Calculations on monoclinic Bi$_3$SbS$_4$Te$_2$ (#6) with HSE06+D3(BJ) yield a volume of 26.8 Å³/atom.
With optB88-vdW+U, we obtain for tetragonal EuFeCoP$_2$ (#119) a volume of 16.1 Å³/atom.